Computed values

With HSE06, we obtain for selenium on the oxygen site in alpha-quartz GeO₂ in #152 a PL FWHM (300 K, electron capture, initial charge +1) of 0.61 eV.

With HSE06, we obtain for bromine on the antimony site in ordered Ga₀.₅Al₀.₅Sb in #115 (alloy with ordered site occupancies) (remark: a charge may not be stable) a free-to-bound emission linewidth at room temperature (hole capture in charge state +1) of 0.34 eV.

With HSE06, we obtain for nickel on the aluminum site in ordered AlSb₀.₅As₀.₅ in #115 (alloy with ordered site occupancies) (remark: this method missed its lab check on levels) a PL FWHM (300 K, electron capture, initial charge 0) of 0.26 eV.

Calculations on Mn on Zn's site in MgZnO2 in Pmc21 (an ordered alloy) with DD-RSH-CAM (remark: this method missed its lab check on levels) yield a PL FWHM (300 K, electron capture, initial charge +1) of 0.90 eV.